| compound | symmetry | system | theory | conduction band minimum below the vacuum level [eV] |
|---|---|---|---|---|
| GaAl₂N₃ | P-3m1 | (11-20)-oriented surface, 8.7 Å thick layer | DFT (r2SCAN) | 3.96 |
| AgCuClBr | P3m1 | (11-20)-oriented surface, 7.9 Å thick layer | DFT (PBEsol) | 4.45 |